Task: estimate the r²SCAN result for TiPtAl (P6_3/mmc).
Answer: total magnetic moment per atom 0.0 Bohr magnetons per atom

Task: estimate the r2SCAN+rVV10 result for AgAl5S8 (C2).
Answer: total magnetic moment per atom 0.0 Bohr magnetons per atom

Task: estimate the r2SCAN+rVV10 result for ThPtGe2Si (I4mm).
Answer: total magnetic moment per atom 0.0 Bohr magnetons per atom

Q: What does GGA-PBE give for Sr2ScSn2 (Cmmm)?
A: The total magnetic moment per atom is 0.0 Bohr magnetons per atom.

Q: What does r2SCAN+rVV10 give for GeF2 (P212121)?
A: The total magnetic moment per atom is 0.0 Bohr magnetons per atom.

Q: What does r²SCAN give for Gd2Pt (Pnma)?
A: The total magnetic moment per atom is 5.1 Bohr magnetons per atom.

Q: What does r²SCAN give for CuZn4 (P3m1)?
A: The total magnetic moment per atom is 0.0 Bohr magnetons per atom.

Task: estimate the GGA-PBE result for MgPdAuIn (P4/nmm).
Answer: total magnetic moment per atom 0.0 Bohr magnetons per atom

Task: estimate the r²SCAN result for Ni2Sc2O7 (Fd-3m).
Answer: total magnetic moment per atom 0.0 Bohr magnetons per atom

Task: estimate the GGA-PBE result for ScZr3 (I4/mmm).
Answer: total magnetic moment per atom 0.0 Bohr magnetons per atom

Q: What does r²SCAN give for NdCuSi (P6_3/mmc) (remark: 4f moments left out)?
A: The total magnetic moment per atom is 0.0 Bohr magnetons per atom.

Task: estimate the r2SCAN+rVV10 result for RbI2 (P4/mmm).
Answer: total magnetic moment per atom 0.0 Bohr magnetons per atom

Q: What does r²SCAN give for Ti2NbMoCu2 (P4mm)?
A: The total magnetic moment per atom is 0.0 Bohr magnetons per atom.

Q: What does r²SCAN give for ScZr2W6 (P-3m1)?
A: The total magnetic moment per atom is 0.0 Bohr magnetons per atom.

Q: What does r²SCAN give for Cs2Cu7Se6 (C222)?
A: The total magnetic moment per atom is 0.0 Bohr magnetons per atom.

Q: What does r²SCAN give for AlAsO4 (I41md)?
A: The total magnetic moment per atom is 0.0 Bohr magnetons per atom.